Simulation summary

A C atom (in C3H10N, which has no bond to the surface; bonded to 3 H and N) of reacted HNEtMe (turned into C3H10N (with H from the slab, with no bond to the surface)) on silanol-terminated SiO2 (α-cristobalite, (101) face) with 4.9 single ≡Si–OH sites per nm² (surface concentration Γ = 0.61 nm⁻²) was studied in r2SCAN ΔSCF on r2SCAN+rVV10 geometries (remark: its lab check passed, but had no case like this; other products may be lower), where its core-level C 1s binding energy (from the vacuum level of the adsorbate-free surface, calibrated to one measured line) equals 292.45 eV.